crystal & space group & system & functional & remark & result \\
\hline
Ca-doped tetragonal (P42/nmc) ZrO2 with Ca on 3.12% of cation sites and compensating vacancies on 1.56% of O sites & - & clamped to the polar phase's (111) plane at -2% biaxial strain, in its own lowest orientation, one quasi-random Zr31CaO63 cell & r2SCAN+rVV10 & not checked against measurements & ε∞ (mean) 5.03 \\
am-Cu50Zr50 & - & without spin & r2SCAN & not checked against measurements; a learned potential made the glass & ρm 7.39 g cm⁻³; density of states at the Fermi level 0.82 states/(eV atom) \\
amorphous TiO2 & - & reaction Ti-O + H2 → Ti-H + H-O of one molecule with one Ti-O bond, at one 1.82 Å bond picked for a low product, with the attacked Ti bonded to 5 O, and the leaving O to 2 Ti at an angle of 146° to the bond & transition-state theory on r2SCAN+rVV10 & not checked against measurements; a learned potential made the glass; other bonds change too; may be several orders of magnitude too high; the search is unsure in glasses with a metal; reducing the cations instead may be far more favourable; the attacked bond doesn't fully break; no tunnelling or back reaction & intrinsic rate constant at 25 °C with the molecule in place at the bond (log10 of the value in s⁻¹) 1.7; log10 of the reaction rate per bond in s⁻¹ at 25 °C, in equilibrium with the gas at 1 bar -19.0 \\
reaction Ti(CH3)2Cp2* → Ti(CH2)(CH3)Cp2* + H* on Si-terminated TiSi(210) (axes b < c < a) & - & - & RPBE//rev-vdW-DF2 & this method puts whole depositions too far uphill & reaction energy relative to isolated adsorbed species, without coadsorbate interactions 0.33 eV \\
gaseous SiHBr & - & name: bromosilylene & ωB97X-D3(BJ) & - & distance between the silicon and hydrogen atoms 1.519 angstrom; distance between the silicon and bromine atoms 2.235 angstrom; Br-Si-H bond angle 94 ° \\
Li2Rh3B2 & No. 55 & r2SCAN structure, axes c < a < b & LAK + Boltzmann transport with a constant mean free path & the same calculation in r2SCAN missed its lab check; the mean Hall coefficient's sign depends on the scattering that is assumed & ordinary Hall coefficient R0 at 295 K in a weak field parallel to a (negative for electron-like carriers) 6.13 ×10⁻¹⁰ m³/C; weak-field ordinary Hall coefficient at 295 K with the magnetic field along the b axis 5.05 ×10⁻¹⁰ m³/C; weak-field ordinary Hall constant at 295 K for a c-axis field (positive if hole-like) -8.51 ×10⁻¹⁰ m³/C; directional mean of the ordinary Hall coefficient for ωcτ ≪ 1 at 295 K (RH < 0 for electrons) 0.892 ×10⁻¹⁰ m³/C \\
tantalum nitride (TaN) & No. 187 & WC-type structure, under a constant hydrostatic pressure of 8 GPa, in tension along [0001], other stresses relaxed, stress and strain counted from the hydrostatic state & r2SCAN & - & enthalpy change ΔH at a tensile strain of 1% 2.7 meV atom⁻¹; enthalpy change ΔH at a tensile strain of 2.5% 16.7 meV atom⁻¹; enthalpy change ΔH at a tensile strain of 5% 64.3 meV atom⁻¹; enthalpy change ΔH at a tensile strain of 7.5% 139.3 meV atom⁻¹; enthalpy change ΔH at a tensile strain of 10% 238.6 meV atom⁻¹; enthalpy change ΔH at a tensile strain of 12.5% 359.3 meV atom⁻¹ \\
BaZn2Sn2 & P4/nmm & r2SCAN structure & LAK & - & product of bulk resistivity and electron mean free path for current along a, with constant mean free path 17.9 ×10⁻¹⁶ Ω m²; ρ₀λ product along c (constant mean free path approximation) 104 ×10⁻¹⁶ Ω m²; ρλ product (constant mean free path, from the direction-averaged conductivity) 24.7 ×10⁻¹⁶ Ω m² \\
aqueous equilibrium [Fe(C2H7NO)(H2O)5]³⁺ ⇌ [Fe(C2H6NO)(H2O)4]²⁺ + H2O + H⁺ & - & ligand, in any protonation state: ethanolamine & PBE0-D3(BJ)/SMD//B3LYP-D4 with 12 explicit outer waters & the same calculation in ωB97M-V/SMD missed its lab check; the method's mean absolute error on like measurements is 2.2 log units & pKa value at 25 °C 0.7 \\
gas-phase dissociative electron attachment e⁻ + TiCp2Cl2 → TiCpCl2⁻ + Cp & - & - & r2SCAN-D4//ωB97X-D3(BJ) & not checked against measurements & thermochemical onset at 0 K 0.98 eV \\
gaseous Li(OAc) & - & name: (acetato)lithium & binary-encounter-Bethe (BEB) theory on Hartree-Fock orbitals with an ωB97M-V threshold & not checked against measurements & maximum total ionisation cross section by electron impact 8.69 Å²; electron energy at the ionization cross section maximum 86 eV \\
monoclinic HfO2 (P21/c) & - & clamped to the polar phase's (101) plane at -1% biaxial strain, in its own lowest orientation & LDA & not checked against measurements; the monoclinic phase is strongly distorted; functionals disagree widely & mean static relative permittivity at constant strain 31.0; static permittivity normal to the film (at fixed strain, with its long axis at about 45° to the film's normal, its twofold axis in the film's plane and the normal within its acute angle) 24.0; lowest principal static κ at fixed strain 15.8; intermediate principal component of the static permittivity tensor (clamped) 24.2; maximum principal static dielectric constant, strain-clamped 52.9 \\
polar orthorhombic zirconium dioxide & - & point defect Ti_Zr & r2SCAN with HSE06 band edges & less sure for a partly filled d or f shell; the carriers may be the host's own; a charge may not be stable; the host's gap may be too narrow; this method missed its lab check & ε(+2/0) − Ev 0.88 eV; Ec − ε(+2/0) 4.62 eV \\
nickel (Ni) & No. 225 & Ag solute atom at the (111) surface, unreconstructed, with the B step (close-packed, with a triangular microfacet), on the vicinal (332) surface with terraces 11.3 Å wide, one Ag per 7.3 Å of step, with Ag in place of a top-layer Ni atom in the terrace's middle & r2SCAN+rVV10 on rescaled PBEsol geometries & - & Ag site moment, m(Ag) 0.0 μB \\
Al0.67Sc0.33N (wurtzite), Ga content 16.7% of cation sites & - & (0001) film at -2% biaxial strain, one quasi-random Al24Sc16Ga8N48 cell, single domain & PBEsol & not checked against measurements & piezoelectric tensor component e33 1.66 C/m2; piezoelectric tensor component e31 -0.75 C/m2; piezoelectric tensor component e15 -0.40 C/m2; effective thin-film piezoelectric coefficient e31,f -1.63 C/m2 \\
CH3 on Rh(211) & - & - & rev-vdW-DF2 & - & adsorption-induced change in zero-point energy 0.11 eV; net Bader charge of the adsorbate -0.17 e; adsorption-induced work function change at a coverage of one adsorbate per 1.07 nm² -0.23 eV; highest harmonic vibrational frequency of the adsorbate 3018 1/cm \\
ZB gallium arsenide & - & point defect In_Ga, in the growth that favours it most, with chemical potentials relative to the elements of 0 eV for In and -0.13 eV for Ga & r2SCAN with HSE06 band edges & not checked against measurements & E_f(q = 0, EF = E_VBM) 0.19 eV; formation energy (EF = Eg/2) 0.19 eV \\
magnesium oxide (MgO) & No. 225 & point defect Au_Mg, in its lowest form at each charge & DD-r2SCAN & the spin is unsure; not checked against measurements & relaxation volume in charge state +1 with the Fermi level at the valence band maximum 7.2 Å³; V_rel (q = +1, EF = CBM) 17.5 Å³ \\
monoclinic (P21/c) HfO2 with Mg on 3.12% of the cation sites and compensating vacancies on 1.56% of the O sites & - & clamped to the polar phase's (111) plane at -3% biaxial strain, in its own lowest orientation, one quasi-random Hf31MgO63 cell & r2SCAN+rVV10 & not checked against measurements; the monoclinic phase is strongly distorted & mean static relative permittivity at constant strain 19.7; clamped out-of-plane static permittivity, long axis ≈55° and twofold axis ≈55° from the film normal, normal within its acute angle 19.3; ε∞ (mean) 4.52; lowest principal static κ at fixed strain 15.1; intermediate principal component of the static permittivity tensor (clamped) 19.0; maximum principal static dielectric constant, strain-clamped 25.1 \\
reaction Ru(MeCp)2(g) + 12 (CH3)2NNH2(g) → Ru(s) + 12 CH3NCH2(g) + 12 HCN(g) + 19 H2(g) & - & - & RPBE//rev-vdW-DF2 & this method missed its lab check, putting depositions too far uphill & reaction energy (electronic) 16.97 eV; reaction free energy at 200 °C with each gas at 1 bar -9.65 eV; reaction free energy at 300 °C with each gas at 1 bar -14.02 eV; reaction free energy at 400 °C with each gas at 1 bar -18.46 eV \\
the aqueous conversion of [TiF2(H2O)4]²⁺ (octahedral, singlet) to [TiF2(H2O)5]²⁺ (pentagonal bipyramidal, singlet) & - & balanced by liquid water & r2SCAN-D4/SMD//B3LYP-D4 with no outer waters & not checked against measurements & standard Gibbs free energy change at 25 °C 18.0 kJ/mol \\
reaction of the F⁻ anion with the silicon nitride model compound Si(NHSiH3)(OH)2-NHSiH3 to break the Si–N bond under aqueous conditions & - & 3 further explicit waters, etchant at 1 mol/L, associative path & PBE0-D3(BJ)/SMD//B3LYP-D4 & this method missed its lab check; in ωB97M-V/SMD it lies below a neighboring minimum, so is no barrier from that side & G_rel of the 2nd TS (H transfer, 25 °C, reference: reactants at infinite separation) 56.2 kJ/mol \\
Si(100)-(2×1), with one Cl on each dimer atom & - & surface Cl atom (bonded to Si of the adsorbate; 3.6 Å above the adsorbate-free surface's top heavy atom) beside reacted Si2H6 (split into ClH3Si (with Cl from the slab, with no bond to the surface) and SiH3 (on Si)), coverage 0.85 per nm² & r2SCAN+rVV10 & other products may be lower & surface–adsorbate Cl–Si bond length 2.05 angstrom \\
gaseous Ta(NtBu)Br3 & - & name: tribromo(tert-butylimido)tantalum & ωB97X-D3(BJ) & - & Hirshfeld atomic charge of Ta 0.53 e; Hirshfeld charge q(NtBu) -0.14 e; Hirshfeld (stockholder) charge of each Br atom -0.13 e \\
an isolated pair of neutral Y and Ag atoms & - & lowest electronic state found, relative to the separate atoms & scalar-relativistic CCSD(T) & not checked against measurements & interaction energy ΔE_int at 0.9 Å 328.5 eV; interaction energy ΔE_int at 1 Å 201.8 eV; interaction energy ΔE_int at 1.1 Å 127.3 eV; interaction energy ΔE_int at 1.2 Å 81.90 eV; interaction energy ΔE_int at 1.3 Å 53.32 eV; interaction energy ΔE_int at 1.5 Å 22.94 eV \\
gas-phase dissociative ionization e⁻ + AlCl(NMe2)2 → Al(NMe2)2 + Cl⁺ + 2 e⁻ & - & - & B2GP-PLYP-D3(BJ)//ωB97X-D3(BJ) & not checked against measurements & thermochemical onset at 0 K 18.10 eV \\
α-cristobalite SiO2(101) with 4.9 single silanols per nm² & - & etch step (*CH2)(*O)2SiF + H2O(g) → (*CH2)(*O)SiF(OH) + *OH (H2O breaking the Si-O back bond; CH2 in place of one of the site's O neighbours), 1.63 nm² cell & r2SCAN+rVV10 & charges from the smooth valence density & q_Bader(TS) summed over the atoms from the gas -0.05 e; Σq_Bader (gas-derived atoms, products adsorbed) -0.11 e \\
wurtzite ZnO with Mg on 66.7% of the cation sites & - & stress-free, one quasi-random Mg32Zn16O48 cell, uniform polarization reversal through the layered hexagonal structure & HSE06 on r2SCAN+rVV10 geometries & not checked against measurements; the path passes a structure below both polar states & barrier height for polarization switching 27.5 meV per formula unit \\
bare amorphous Al2O3 & - & reaction AlCl3(TMEDA)* + 3 H* (on O) → Al vacancy holding 3 H + AlCl3(TMEDA)(g) (TMEDA = tetramethylethylenediamine) at a top Al atom (originally bonded to 3 O), 1.11 nm² cell & RPBE//r2SCAN+rVV10 & not checked against measurements; a state may be metastable; one patch of a glass that a learned potential made & desorption energy (E_des) of the etch product 0.63 eV \\
xenon–iridium neutral-atom pair in isolation & - & lowest electronic state found, the interaction energy over the bare nuclei's repulsion & scalar-relativistic r2SCAN & not checked against measurements; lacks spin-orbit coupling, which matters here & screening function at r = 1.2 Å 0.00278; screening function at r = 1.3 Å 0.00195; screening function at r = 1.4 Å 0.00136; screening function at r = 1.5 Å 0.000940; screening function at r = 1.6 Å 0.000645; screening function at r = 1.8 Å 0.000292 \\
amorphous InGaZnO4 of low density (4.75 g/cm³) & - & In atom (neighbours O at 2.05, 2.06, 2.12, 2.19 and 2.32 Å; nearest metal Ga at 3.19 Å; 4.32 Å from the defect) at an O vacancy (charge +1; the missing O was bonded to 1 In and 2 Ga; nearest metals In at 1.8 Å, Ga at 1.8 Å, Ga at 2.8 Å, Ga at 3.2 Å and Zn at 3.6 Å) & LAK on r2SCAN geometries & a learned potential made the glass; this form is never the stable one in HSE06 & s-like net spin within the atom's PAW radius 0.003 electrons; p-electron spin moment of the atom within its PAW sphere 0.003 electrons; nd↑ − nd↓ in the atom's PAW sphere 0.001 electrons \\
AlN(10-10) with all Al on-top sites singly occupied by NH2 and all N on-top sites by H & - & band of the rock of CH3 bonded to N (the highest in wavenumber of 3 such; 3 modes per cell) at the reacting site after the step N-H* + Hf(NMe2)4 → N-Hf(NMe2)3* + HNMe2, 0.9 nm² cell & PBEsol & the product may have lower forms & intensity-weighted band centre (harmonic) 1213 1/cm \\